Calculated properties

1. TaHfWC₃ (Imm2): DFT-r2SCAN D_calc 14.30 g/cm³, average distance from each atom to its closest neighbor 2.220 Å, cell length a 3.158 Å, b 4.484 Å, unit-cell parameter c 9.498 Å, mean distance between the tungsten site and the 6 closest atoms 2.230 Å
2. RbBr3 (P-1): DFT-HSE06 D_calc 2.980 g/cm³, average distance from each atom to its closest neighbor 2.779 Å, cell length a 6.993 Å, b 7.115 Å, unit-cell parameter c 8.515 Å, mean distance between the rubidium site and the 8 closest atoms 3.607 Å
3. TaCs₃O₈ (I-42m): DFT-PBEsol D_calc 5.266 g/cm³, average distance from each atom to its closest neighbor 1.902 Å, cell length a 7.378 Å, unit-cell parameter c 8.200 Å, mean distance between the Cs site and its first-shell neighbors 3.184 Å; vs lab value: a = 7.38, c = 8.36 Å (K3CrO8 type)
4. RhW₂C (P6₃/mmc): DFT-r2SCAN D_calc 15.42 g/cm³, average distance from each atom to its closest neighbor 2.261 Å, cell length a 3.019 Å, unit-cell parameter c 13.17 Å, mean distance between the tungsten site and the 3 closest atoms 2.099 Å